DFT results

Crystal & Symmetry & System & Theory & Result \\
\hline
Sc6Bi5Te & C2/m & (010) surface, ending in Sc2Bi2 over Sc2Bi2 and, on the other side, ending in Sc2BiTe over Sc2Bi2 & r²SCAN+rVV10 & mean surface energy 1.11 J/m²; mean tensile surface stress averaged over directions 1.1 N/m \\
CdZnGe$_{2}$As$_{4}$(001) & I$\bar{4}$ & top layer half a layer of As, then ZnGe and, on the other side, top layer half a layer of As, then CdGe & r2SCAN & mean surface energy 0.73 J/m²; mean tensile surface stress averaged over directions 1.0 N/m \\
Ho$_{2}$Sn$_{2}$O$_{7}$ (holmium tin oxide) & Fd$\bar{3}$m & (110) surface, top layer 2 O, then HoSn and, on the other side, top layer HoSnO$_{3}$, then 2 O & r2SCAN & mean surface energy 1.67 J/m²; mean tensile surface stress averaged over directions 1.6 N/m \\
SnSe$_{5}$ (tin selenide) & C2/m & (40$\bar{1}$) surface, top layer Se, then Se, Se and Se and, on the other side, top layer Se, then Se, Sn and Se & r²SCAN+rVV10 & mean surface energy 0.34 J/m²; filled surface states above valence top 0.20 eV; mean tensile surface stress averaged over directions -0.1 N/m \\
W-Al compound WAl$_{12}$ & Im$\bar{3}$ & (110) surface, top layer 2 Al, then 2 Al and Al and, on the other side, top layer 2 Al, then 2 Al and 2 Al & r2SCAN & mean surface energy 1.32 J/m²; mean tensile surface stress averaged over directions 0.8 N/m \\
Mn-Fe compound MnFe$_{5}$ & Amm2 & (001) surface, top layer Mn, then Fe and, on the other side, top layer Fe, then Fe, Fe, Fe and Fe & r2SCAN & mean surface energy 2.11 J/m²; mean tensile surface stress averaged over directions 1.0 N/m \\
CuV$_{2}$S$_{4}$ (copper vanadium sulfide) & Fd$\bar{3}$m & (111) surface, top layer V, then Cu and, on the other side, top layer Cu, then 4 S & r2SCAN & mean surface energy 0.84 J/m²; mean tensile surface stress averaged over directions -0.1 N/m \\
VIrGe (vanadium iridium germanide) & F$\bar{4}$3m & (311) surface, top layer half a layer of Ir, then Ge and, on the other side, top layer half a layer of Ir, then V & r2SCAN & mean surface energy 2.63 J/m²; mean tensile surface stress averaged over directions 1.7 N/m \\
Ba$_{2}$Cu$_{3}$O$_{4}$Cl$_{2}$(103) & I4/mmm & top layer Cu, then O$_{2}$Cl and, on the other side, top layer O$_{2}$Cl, then Ba & r2SCAN & mean surface energy 0.60 J/m²; mean tensile surface stress averaged over directions 0.1 N/m \\
SmRhIn & P-62m & (0001) surface, ending in Sm3Rh over Rh2In3 and, on the other side, ending in Rh2In3 over Sm3Rh & r2SCAN & mean surface energy 1.32 J/m²; mean tensile surface stress averaged over directions 0.9 N/m \\
Mg$_{2}$Ni$_{3}$Si (magnesium nickel silicide) & R$\bar{3}$m & (0001) surface, top layer Si, then Mg and, on the other side, top layer Mg, then 3 Ni & r2SCAN & mean surface energy 1.95 J/m²; mean tensile surface stress averaged over directions 2.1 N/m \\
InIrSe$_{3}$ (indium iridium selenide) & R$\bar{3}$ & (0001) surface, top layer 3 Se, then Ir and, on the other side, top layer In, then 3 Se & r²SCAN+rVV10 & mean surface energy 0.50 J/m²; mean tensile surface stress averaged over directions 0.5 N/m \\